Computed values

GGA-PBEsol run on MnCoB2 [Pmn21], (100) surface, 9.0 Å film finished: mean density of states in a window of roughly ±0.2 eV centred on EF = 0.505 states/eV per atom, spin polarization near EF = -49.83 %, largest on-site spin moment = 2.521 μ_B
GGA-PBEsol run on L12 Ni3Fe [Pm-3m, #221], (111)-oriented surface, film thickness 4.0 Å finished: surface energy per unit area = 2.39 J/m2
GGA-PBEsol run on Ga3AlO6 [Cm] finished: average distance from Ga to its 4 nearest neighbors = 1.923 angstrom
PET-OMat-S (machine-learned potential) run on Hf3P2Se3 [P-62m, #189] finished: E_f = -0.88 eV atom⁻¹
SevenNet-0+D3(BJ) (machine-learned potential) run on ordered Ba0.5Sr0.5TiO3 [I4mm, #107] finished: mean atomic volume = 12.6 A^3/atom
GGA-PBEsol run on Hf3Zn2CoGa3 [P-6, #174] (remark: doubtful: the cell and its end members may not have kept one structure) finished: mixing enthalpy with respect to P-62m HfCoGa and P-62m HfZnGa = 2.865 meV per atom
EAM (force field) run on AuAg [P-6m2, #187], (11-20)-oriented surface, film thickness 5.8 Å finished: surface energy per unit area = 1.11 J/m2
AM05 run on ordered Ge0.6Si0.4 [Cm, #8], neutral V(Si) (site 3 of 4), supercell of 30 atoms, under silicon-rich conditions (remark: doubtful: it includes the strain energy of another functional's geometry) finished: ΔEf = 2.99 eV